First-principles data

According to r2SCAN+rVV10, a surface Al atom (bonded to 9 Al, and to Ta of the adsorbate; 0.1 Å below the adsorbate-free surface's top heavy atom; one of 2 alike) beside the adsorbed product of the step TaCl5 → TaCl4* + Cl* on bare Al(111) (coverage 0.91 per nm²) (remark: the product may have lower forms) has a lower end of the Al–Al bond-length range of 2.77 angstrom, an upper end of the Al–Al bond-length range of 2.94 angstrom and a surface–adsorbate Al–Ta bond length of 2.72 angstrom.